DFT results

r2SCAN with HSE06 band edges gives a substitutional La impurity at the Ca site in tetragonal ordered CaGe0.5Si0.5N2 (space group I-4, No. 82) (Wyckoff position 2a at (0, 0, 0), chemical potentials set by the host's decomposition phases) (remark: further charges may be stable) a defect formation energy ΔHD,q (q = +1, EF = EV) of -1.75 eV, a defect formation energy ΔHD,q (q = -1, EF = EV) of 6.02 eV, a defect formation energy ΔHD,q (q = -2, EF = EV) of 10.59 eV and a defect formation energy ΔHD,q (q = -3, EF = EV) of 14.53 eV.
r2SCAN with HSE06 band edges gives H at an interstitial site in tetragonal Al2MoO6 (space group P4_2/mnm, No. 136) (under the most favorable growth conditions for the defect) (remark: further charges may be stable) a defect formation energy ΔHD,q (q = +1, EF = EV) of -1.79 eV and a defect formation energy ΔHD,q (q = 0, EF = EV) of -0.04 eV.